DFT results

- Fe3Se4 (space group P63/m): hybrid DFT (HSE06) net magnetic moment 0.83 μB per atom [experiment: Fe3Se4 (ordered NiAs type, C2/m): saturation moment per atom 0.0986 μB]
- Pd₆CoAl₂ (space group Fmmm): PBEsol+SOC (remark: not the ground state) net magnetic moment 0.24 μB per atom
- ScTi2VO6 (space group R3), R3 order with 100% unlike pairs: hybrid DFT (HSE06) (remark: doubtful: the run may have ended in a false, metastable or unconverged electronic or spin state) net magnetic moment 0.20 μB per atom
- MnPdSeS₃ (space group Cm), uniaxially strained by -0.8% along [010]: hybrid DFT (HSE06) net magnetic moment 0.50 μB per atom
- FeTaNbO₆ (space group Cm), ++− spin pattern: DFT (r2SCAN) net magnetic moment 0.15 μB per atom
- Cu2Sb-type manganese aluminum germanide (space group P4/nmm), under biaxial strain of -0.75% in the (001) plane: DFT (PBEsol) net magnetic moment 0.60 μB per atom [experiment: unstrained MnAlGe (Cu2Sb type, P4/nmm): saturation moment per atom 0.567 μB]
- Ru5Ga3 (space group Cmmm): DFT (PBEsol) net magnetic moment 0.25 μB per atom
- Ni5Co2Sn (space group I4/mmm), at 2.5 GPa: HSE03 net magnetic moment 0.88 μB per atom
- U2NiZnSn2 (space group P-6m2), +2% biaxial strain in the (0001) plane: hybrid DFT (HSE06) net magnetic moment 1.03 μB per atom
- CaWMnP₂ (space group I4̄m2), uniaxially strained by +1% along [100]: MVS net magnetic moment 0.62 μB per atom
- Rh2Ni (space group C2/m): optPBE-vdW net magnetic moment 0.33 μB per atom
- Fe₂Co₂Si (space group R3̄m): DFT (r2SCAN) net magnetic moment 1.64 μB per atom